Calculated properties

crystal; space group; system; method; remark; result
hydroxylated α-Al2O3(0001), with 15.3 bridging OH per nm²; -; band of the symmetric C-H stretch of CH3 bonded to C (one mode per cell) at the reacting site after the step O-SiMe3* + ZnEt2 → O-ZnEt* + SiMe3Et (earlier: SiMe3(NMe2) binds at O-H and loses NMe2 as HNMe2), 1.4 nm² cell; PBEsol; "not checked against measurements; another conformer than in r2SCAN+rVV10; the product may have lower forms"; IR intensity per cell with the field normal to the surface 7.3 km/mol
α-cristobalite SiO₂(101) surface with 4.9 single silanol groups/nm²; -; "reaction O-GaEt2* + H2O2 → O-GaEt(OEt)* + H2O (oxidant's insertion; following O-H* + GaEt3 → O-GaEt2* + C2H6; the grafted Ga is bonded to one O and one OH of the surface), 1.63 nm² supercell"; r²SCAN+rVV10; -; "zero-point vibrational energy (ZPVE) correction to the adsorption energy prior to reaction 0.06 eV; change in zero-point energy from isolated reactants to isolated products -0.01 eV"
CuAu-type In₀.₅Ga₀.₅As; -; point defect Pd_Ga, total spin moment of 0 μB in the +1 charge state and 1 μB in the 0 charge state; DD-r²SCAN; such values missed their lab check; free-to-bound emission linewidth at 0 K (electron capture in charge state +1) 0.08 eV
Ge DB backed by three Ge atoms near the Ge(001)/SiO₂ interface; -; 0.7 Å into the Ge from interface 1, total charge 0, reaction: Ge• + NH3 → Ge-NH2 + H; r2SCAN; "one path at one site in one model; the released atom ends up bonded, not free; the bonds that change differ from those named; the end differs between HSE06 and r2SCAN; not checked against measurements"; reverse reaction barrier 0.91 eV
monoclinic HfO2; P21/c; La on Hf's site next to Sn on Hf's site, charge -1, atom: O with 3 Hf at 2.04 to 2.16 Å, 2.7 Å from the defect; HSE06 ΔSCF on r²SCAN geometries; such values missed their lab check; "O 1s XPS chemical shift vs. the equivalent site in the defect-free crystal -0.92 eV; ΔE_B(O 1s) relative to the perfect-crystal O site average -0.66 eV"
interstitial O near the interface of Si2N2O on Si(001); -; 4.4 Å into the amorphous Si2N2O from interface 1, bonded to 2 Si at charge 0, bonded to 3 Si at charge -2, Fermi level at the VBM of Si, against O2 molecules; HSE06; "one site in one model; includes a wider rearrangement of the stack; not checked against measurements"; ΔE_f, charge state 0 -1.79 eV
glassy Ga₂O₃; -; "O atom (bonded to 3 Ga; 2.86 Å from the defect) at an O vacancy holding one H (charge +1; as H on metal; the missing O was bonded to 3 Ga; nearest metals Ga at 1.9 Å, Ga at 2.2 Å, Ga at 2.2 Å, Ga at 3.2 Å and Ga at 3.4 Å)"; HSE06 on r²SCAN geometries; "such values missed their lab check; a learned potential made the glass"; NQCC C_Q for ¹⁷O 5.98 MHz
amorphous In-Ga-Zn oxide (In:Ga:Zn = 2:1:3); -; "Zn atom (neighbours O at 1.89, 1.91 and 1.99 Å; H at 1.81 Å; nearest metal Ga at 2.96 Å; 1.8 Å from the defect) at an O vacancy holding one H (charge +1; as H on metal; the missing O was bonded to 2 In and 2 Zn; nearest metals Zn at 2.0 Å, In at 2.1 Å, In at 2.4 Å, Zn at 2.5 Å and Zn at 3.5 Å)"; LAK ΔSCF on r²SCAN geometries; "not checked against measurements; a learned potential made the glass; without the cell's charged background, about 0.2 eV higher per unit of positive charge"; Zn 2p core-level shift (CLS) from the mean Zn binding energy in the pristine film 0.53 eV
amorphous In-Ga-Zn oxide (In:Ga:Zn = 1:3:6); -; "Zn atom (bonded to 4 O; 3.10 Å from the defect) at interstitial H (charge -1; as H on metal; nearest metals Zn at 1.6 Å, Zn at 1.7 Å, Zn at 2.9 Å, Zn at 3.1 Å and Zn at 3.2 Å)"; HSE06 on r²SCAN geometries; "such values missed their lab check; a learned potential made the glass; usually not the lowest form at this charge; includes a lasting rearrangement of the glass"; zinc-67 quadrupolar coupling C_Q 15.8 MHz
3C-SiC; F-43m; Li on C's site, charge +1, 2 unpaired electrons, Li relaxed off the site, like an interstitial beside a vacancy, no free-carrier scattering; HSE06 (partly with r²SCAN force constants) + T-matrix and Boltzmann transport; "the same calculation in r2SCAN missed its lab check on dopants that give free carriers; the defect's scattering is probably a little low; leaves out scattering by the defect's spin or reorientation; may not be converged in the phonon mesh; rough, as it's largely extrapolated to long waves; from a small supercell, whose images affect the defect strongly; rough, as a distortion around the defect is nearly unstable"; lattice thermal conductivity (LTC) with 1 × 10^21 defects/cm^3 at T = 300 K 17.5 W/(m K)
hydrogen-terminated germanium (110) with one Ge-H bond per top-layer atom; -; etch step (*Ge)(*GeH)2GeF + HF(g) + H2O(g) → (*GeH)2GeF2 + *GeH + H2O(g) (HF breaking the Ge-Ge back bond, with H2O as the proton's relay), 1.36 nm² surface cell; rev-vdW-DF2//r²SCAN+rVV10; not checked against measurements; "coadsorption energy E_coads of both reactant molecules (negative = bound) -0.89 eV; E_rxn (non-interacting products minus non-interacting reactants) 0.00 eV; reaction energy from separated reactants to adsorbed products -0.07 eV; E_des of the gaseous product 0.07 eV"
Co(Me-amd)2/AlCl₃/H₂ thermal ALD sequence for CoAl on the Al/Co-terminated CoAl(110) surface; -; doses: 10 Pa for 2 s then 100 Pa for 10 s then 100 Pa for 10 s, with 5 s purges, Me-amd: N,N'-dimethylacetamidinate; a mean-field microkinetic model on RPBE//rev-vdW-DF2 (worse than guessing on published processes); "this model missed its lab check; the model has no sink for the precursor's carbon, so any that stays limits growth; no growth of CoAl; that may be false, as this functional puts deposition too far uphill"; "net Al atom uptake per ALD cycle at 200 °C -0.0082 atoms/nm²; net Co atom uptake per ALD cycle at 200 °C 0.015 atoms/nm²"
aqueous cleavage of the Ge-O bond of Ge(GeH3)3-OH (a cluster model of germanium) by HF2⁻; -; associative attack at 1 molar etchant, with 3 more water molecules included explicitly; ωB97M-V/SMD//B3LYP-D4; this method missed its lab check; "ΔG‡ component at 25 °C from the electronic energy in vacuum -54.6 kJ/mol; ΔZPE term of the free-energy barrier ΔG‡ at 25 °C 1.0 kJ/mol; thermal enthalpy part of the Gibbs energy barrier at 25 °C 3.5 kJ/mol; ΔG‡ − ΔH‡ at 25 °C (entropic term, −TΔS‡) 48.3 kJ/mol"
bare InP(110); -; "etch step *In + *PH2 + HBr(g) → *In-Br + PH3(g) (HBr turning PH2 into PH3; once the site has reacted with 2 HBr), 1.47 nm² cell"; r²SCAN+rVV10; the reference surface relaxed to a lower form; "In-Br separation at the saddle point (bond formed in the reaction) 3.05 angstrom; P-H separation at the saddle point (bond formed in the reaction) 2.46 angstrom; bromine-hydrogen distance in the transition-state geometry, for the bond that breaks 1.44 angstrom; P–In distance at the saddle point, shorter of two bonds broken by the reaction 2.58 angstrom; P–In distance at the saddle point, longer of two bonds broken by the reaction 3.17 angstrom; lower bound on the imaginary frequency of the first-order saddle point 106 cm^-1"
N(CH₃)₂* → CH₃NCH₂* + H* on Al-terminated Al₃Ta(110) with 17.2 Al/nm² preadsorbed; -; surface cell area 1.4 nm²; optB88-vdW//rev-vdW-DF2; "the same calculation in rev-vdW-DF2 missed its lab check on clean surfaces' barriers; the barrier may be too high, as the path starts above the reactants' lowest state; the saddle has no imaginary mode on a rigid slab"; "activation energy (E_a) relative to the adsorbed reactant state 1.72 eV; transition-state energy relative to that on the clean surface, both referenced to the gas phase 0.41 eV"
O vacancy adjacent to 2 Y atoms substituted for 2 Hf atoms near the monoclinic HfO₂(001)–amorphous SiO₂ interface; -; interface 1, 0.2 Å deep in the monoclinic HfO₂; HSE06; "one site in one model; this method missed its lab check"; isotropic HFCC (29Si) of the atom with the largest spin population, charge state -1 -730.9 MHz
wurtzite AlN; P63mc; Ca on Al's site, charge 0, spin 1/2, about Cs symmetry, nucleus: Ca with 5 N at 2.18 to 2.91 Å, part of the defect, 2.22 Å from the atom with the most spin; HSE06; the isotropic part lacks core polarization; "⁴³Ca Fermi contact coupling -12.6 MHz; anisotropic ⁴³Ca hyperfine constant b (A∥ = a + 2b) -8.32 MHz"
polar Pca2₁ phase of ZrO₂ with 6.25 cat.% Sr and compensating vacancies on 3.12% of O sites; -; (001) film biaxially strained by +2%, one Zr₃₀Sr₂O₆₂ SQS, P reversal in 32 f.u., lowest path found, path unconstrained; HSE06 on r²SCAN+rVV10 geometries; -; computed VBM–CBM gap (at the transition state) 5.10 eV
reaction Rh(EtCp)(cod)* → Rh(cyclo[CH2CH2CHCHCH2CHCHCH])(EtCp)* + H* on Rh(111) precovered with 10.2 H per nm²; -; 1.57 nm² cell, cod: 1,5-cyclooctadiene; r²SCAN+rVV10//rev-vdW-DF2; "the same calculation in rev-vdW-DF2 missed its lab check on clean surfaces' barriers; any barrier to entering the layer is left out; the slab's lower magnetic state isn't used"; transition-state energy relative to the gas-phase reactant -1.25 eV
amorphous indium zinc oxide with an atomic In:Zn ratio of 5:1; -; "O atom (bonded to 3 In and 1 Zn; 3.24 Å from the defect) at an O vacancy (charge +2; the missing O was bonded to 2 In and 1 Zn; nearest metals Zn at 2.3 Å, In at 2.3 Å, In at 2.5 Å, Zn at 3.0 Å and Zn at 3.1 Å)"; r2SCAN; "not checked against measurements; a learned potential made the glass; without the cell's charged background, about 0.2 eV higher per unit of positive charge; with the core hole its sign may differ"; "O 1s XPS binding energy shift (initial-state approximation) referenced to the mean of all O sites in the defect-free film 0.00 eV; initial-state ΔBE(O 1s) vs. the same atom without the defect 0.27 eV"
Al(Me-amd)I adsorbed on Al/Cu-terminated θ-CuAl2(101); -; Me-amd: N,N'-dimethylacetamidinate; rev-vdW-DF2; -; "q_ads (Bader) 0.30 e; work function change upon adsorption at one adsorbate per 1.41 nm² -0.73 eV; highest harmonic vibrational frequency of the adsorbate 3047 cm^-1"
Al₇BN₈; Cm; point defect Be_Al, chemically ordered alloy, 4b site, 4 N neighbors, mean bond length 1.90 Å; HSE06; not checked against measurements; "q_max (stable charge states) 2 e; lowest charge state that is stable -1 e"
α-In₂Se₃-type monolayer of AlGaSe₃ (Se-Al-Se-Ga-Se from the bottom); -; energy zero: polar form, fourfold metal down, structure: AbCaB, sixfold metals, middle anion centred, lattice of the polar form; r2SCAN; not checked against measurements; ΔE relative to the polar phase 273.29 meV per 5-atom cell
gas-phase reaction NbF₅ + HBr → NbBrF₄ + HF; -; -; r²SCAN-D4//ωB97X-D3(BJ); "the same calculation in ωB97M-V missed its lab check on activation energies; the saddle lies below the separated products"; enthalpic barrier at 298 K from infinitely separated reactants along the singlet reaction path 16.8 kJ/mol